DFT results

compound & system & theory & zero-point energy [eV] \\
\hline
gaseous SiCl2(py) & name: dichloro(pyridine)silicon & ωB97X-D3(BJ) & 2.601 \\